Calculated properties

* tetragonal iridium oxide [P42/mnm], vacancy-assisted Pd migration, Ir-site substitutional–vacancy pair, vacancy also on the Ir site: optB86b-vdW on r2SCAN geometries (remark: the same calculation in r2SCAN missed its lab check; a structure wasn't relaxed in its final electronic state) activation energy for diffusion with a frozen-in vacancy concentration 4.24 eV
* hexagonal vanadium nitride [P-6m2], vacancy-assisted Cr migration, V-site substitutional–vacancy pair, vacancy also on the V site: RPBE on r2SCAN geometries (remark: the same calculation in r2SCAN missed its lab check) activation energy for diffusion with a frozen-in vacancy concentration 2.56 eV
* Ni2Al3 [P-3m1], Ru migration by the vacancy mechanism, on Al's site, paired with a vacancy of Al: RPBE on r2SCAN geometries (remark: the same calculation in r2SCAN missed its lab check) activation energy for diffusion with a frozen-in vacancy concentration 0.94 eV
* hexagonal AlTi2N [P63/mmc], vacancy-assisted Ca migration, Al-site substitutional–vacancy pair, vacancy also on the Al site: PBEsol on r2SCAN geometries (remark: the same calculation in r2SCAN missed its lab check) activation energy for diffusion with a frozen-in vacancy concentration 0.56 eV
* cubic trinickel silicide [Pm-3m], vacancy-assisted Re migration, Ni-site substitutional–vacancy pair, vacancy also on the Ni site: optB86b-vdW on r2SCAN geometries (remark: the same calculation in r2SCAN missed its lab check) activation energy for diffusion with a frozen-in vacancy concentration 0.89 eV
* tetragonal niobium trialuminide [I4/mmm], vacancy-assisted Hf migration, Al-site substitutional–vacancy pair, vacancy also on the Al site: RPBE on r2SCAN geometries (remark: the same calculation in r2SCAN missed its lab check; an upper bound) activation energy for diffusion with a frozen-in vacancy concentration 1.01 eV
* cubic niobium monocarbide [Fm-3m], vacancy-assisted Sn migration, C-site substitutional–vacancy pair, vacancy also on the C site: PBEsol on r2SCAN geometries (remark: the same calculation in r2SCAN missed its lab check; the ideal crystal is unstable in this method) activation energy for diffusion with a frozen-in vacancy concentration 2.82 eV
* cubic TiRu [Pm-3m], vacancy-assisted Nb migration, Ti-site substitutional–vacancy pair, vacancy also on the Ti site: r²SCAN (remark: this method missed its lab check) activation energy for diffusion with a frozen-in vacancy concentration 2.83 eV
* cubic zirconium carbide [Fm-3m], vacancy-assisted W migration, Zr-site substitutional–vacancy pair, vacancy also on the Zr site: optB86b-vdW on r2SCAN geometries (remark: the same calculation in r2SCAN missed its lab check; a lower path may be missing) activation energy for diffusion with a frozen-in vacancy concentration 5.32 eV
* hexagonal AlTi2C [P63/mmc], vacancy-assisted Ir migration, Al-site substitutional–vacancy pair, vacancy also on the Al site: RPBE on r2SCAN geometries (remark: the same calculation in r2SCAN missed its lab check) activation energy for diffusion with a frozen-in vacancy concentration 0.57 eV
* hexagonal hafnium diboride [P6/mmm], vacancy-assisted Ta migration, Hf-site substitutional–vacancy pair, vacancy also on the Hf site: r²SCAN (remark: this method missed its lab check; may not be converged with the cell's size) activation energy for diffusion with a frozen-in vacancy concentration 6.99 eV
* ZrB2 [P6/mmm], Fe migration by the vacancy mechanism, on Zr's site, paired with a vacancy of Zr: PBEsol on r2SCAN geometries (remark: the same calculation in r2SCAN missed its lab check; may not be converged with the cell's size) activation energy for diffusion with a frozen-in vacancy concentration 4.75 eV